{"compound": "BaSr2CaS4", "space_group": "P2/m", "method": "r2SCAN meta-GGA", "directional harmonic mean hole mass ⟨1/m_h*⟩⁻¹ [m_0]": 0.572}
{"compound": "IrRhCdAl", "space_group": "F-43m", "method": "GGA-PBEsol", "density of states N(E) averaged over approximately E_F ± 0.2 eV [states/eV per atom]": 0.315, "average Fermi velocity [10⁵ m/s]": 7.406, "G_H [GPa]": 74.34, "Hill-averaged Young's modulus [GPa]": 199.0, "elastic modulus C11 [GPa]": 283.3, "elastic modulus C12 [GPa]": 165.7}
{"compound": "Hf2Ga", "space_group": "I4/mmm", "method": "optB86b-vdW", "density of states N(E) averaged over approximately E_F ± 0.2 eV [states/eV per atom]": 0.449, "average Fermi velocity [10⁵ m/s]": 5.234}
{"compound": "In4Ga3P7", "space_group": "R3m", "method": "r2SCAN meta-GGA", "remark": "without LO-TO splitting", "ω_max(Γ) [1/cm]": 378}
{"compound": "SrMg2InSn", "space_group": "Fmm2", "method": "GGA-PBEsol", "cell length a [angstrom]": 6.581, "unit cell dimension b [angstrom]": 6.589, "c-axis length [angstrom]": 12.58, "mass per unit volume [g/cc]": 4.501, "average nearest-neighbour interatomic distance [angstrom]": 2.996, "mean nearest-neighbour (NN) distance of magnesium for a coordination number of 4 [angstrom]": 2.907}
{"compound": "CuCd2GaSe4", "space_group": "I-4", "method": "HSE06 hybrid DFT", "average volume per atom [Å3/atom]": 25.4}
{"compound": "InAl4PAs4", "space_group": "R3m", "system": "+0.75% [0001] uniaxial strain", "method": "OFR2", "theoretical bandgap [eV]": 0.98}
{"compound": "Ga5As4Sb", "space_group": "R3m", "method": "r2SCAN meta-GGA", "average volume per atom [Å3/atom]": 23.9}
{"compound": "TaSi", "space_group": "I4_1md", "system": "at the lattice parameters of TaAs", "method": "HSE12s", "theoretical bandgap [eV]": 0.00}
{"compound": "Ga6AlP3As4", "space_group": "R3m", "method": "PET-OMAD-S (machine-learned potential)", "lowest zone-center optical phonon frequency (negative if imaginary) [1/cm]": 34.68, "Tr(κ_L)/3 at 300 K [W/(m·K)]": 25.35, "lattice thermal conductivity perpendicular to the c axis at 300 K [W/(m·K)]": 28.63, "c-axis κ_lat at 300 K [W/(m·K)]": 18.80, "Tr(κ_L)/3 at 300 K with zero isotopic mass variance [W/(m·K)]": 25.86}
{"compound": "Cu3In2AlO6", "space_group": "C2/m", "method": "SG4", "m_e* [m_0]": 0.53}
{"compound": "Ga3AlN2P2", "space_group": "R3m", "method": "GGA-PBEsol", "bulk modulus K [GPa]": 111}
{"compound": "MgTiAgIn", "space_group": "P4mm", "method": "SG4", "density of states N(E) averaged over approximately E_F ± 0.2 eV [states/eV per atom]": 0.692, "average Fermi velocity [10⁵ m/s]": 3.504, "direction-averaged ω_p [eV]": 3.930, "intraband plasma frequency ω_p (E ∥ ab) [eV]": 3.873, "intraband plasma frequency ω_p (E ∥ c) [eV]": 4.042, "directionally averaged resistivity–mean free path product [10⁻¹⁶ Ω m²]": 13.73}
{"compound": "YSc6InN8", "space_group": "Cmmm", "method": "GW (G₀W₀@HSE06)", "theoretical bandgap [eV]": 1.59}
{"compound": "Ba2SbZnN", "space_group": "P4/mmm", "method": "DFT-LDA", "remark": "doubtful", "density of states N(E) averaged over approximately E_F ± 0.2 eV [states/eV per atom]": 0.585}
{"compound": "Li2H6S3O", "space_group": "Cm", "method": "HSE06+D3", "remark": "doubtful: the cell and its end members may not have kept one structure", "formation energy referenced to the C2/m phases of LiH3O2 and LiH3S2 [meV atom⁻¹]": 61.35}
{"compound": "VAl", "space_group": "Cmmm", "method": "GGA-PBEsol", "remark": "without LO-TO splitting", "ω_max(Γ) [1/cm]": 337}
{"compound": "TiMoSi", "space_group": "P-62m", "method": "r²SCAN+rVV10", "remark": "doubtful: the average over energy may be far from the value at the Fermi level itself, and can even change the other way", "density of states N(E) averaged over approximately E_F ± 0.2 eV [states/eV per atom]": 0.861}
{"compound": "K4CdAs2", "space_group": "R-3m", "system": "at a pressure of 4 GPa", "method": "optB88-vdW", "directional harmonic mean hole mass ⟨1/m_h*⟩⁻¹ [m_0]": 2.026}
{"compound": "PdPt2As2", "space_group": "R-3m", "method": "r2SCAN meta-GGA", "density of states N(E) averaged over approximately E_F ± 0.2 eV [states/eV per atom]": 0.395}
{"compound": "SrCaAuAs", "space_group": "F-43m", "method": "BEEF-vdW", "enthalpy of formation [eV per atom]": -0.99}
{"compound": "SrCaPt2Ga2", "space_group": "P-3m1", "method": "GGA-PBEsol", "product of resistivity and electron mean free path along the c direction [10⁻¹⁶ Ω m²]": 44.35}
{"compound": "monoclinic NO2", "system": "at a pressure of 4 GPa", "method": "GLLB-SC", "theoretical bandgap [eV]": 4.01}
{"compound": "Ni2PdS4", "space_group": "Cmmm", "system": "at a pressure of 12 GPa", "method": "DFT-LDA", "theoretical bandgap [eV]": 0.00}
{"compound": "AgHTe", "space_group": "P21/m", "method": "vdW-DF3-opt2", "remark": "without LO-TO splitting", "ω_max(Γ) [1/cm]": 1572}
{"compound": "Mg4TeSe3", "space_group": "Pm-3m", "method": "r²SCAN-L", "average volume per atom [Å3/atom]": 21.8}
{"compound": "α-GaTe", "system": "+1.5% [010] uniaxial strain", "method": "HSE06+D3(BJ)", "theoretical bandgap [eV]": 1.52, "experiment": "unstrained GaTe (layered, C2/m): band gap = 1.8 eV (0 K)"}
{"compound": "HfTaCN", "space_group": "Pmma", "method": "r2SCAN meta-GGA", "bulk resistivity at room temperature [μΩ-cm]": 32.7}
{"compound": "GeSi3", "space_group": "P2/m", "system": "(010) biaxial strain, ε = -0.5%", "method": "r²SCAN+rVV10", "total energy per atom referenced to zero strain [meV atom⁻¹]": 0.704, "direction-averaged in-plane stress σ_ip (positive for tension) [GPa]": -1.099}
{"compound": "BaCoAsO6", "space_group": "P312", "method": "SOGGA", "lowest zone-center optical phonon frequency (negative if imaginary) [1/cm]": 91.20}
{"compound": "Pb2ZnSnTe4", "space_group": "R-3m", "system": "at the lattice parameters of Pb2CdSnTe4", "method": "r2SCAN meta-GGA", "lowest zone-center optical phonon frequency (negative if imaginary) [1/cm]": -55.57}
{"compound": "AuPd", "space_group": "I4_1/amd", "method": "GGA-PBEsol", "average volume per atom [Å3/atom]": 15.7}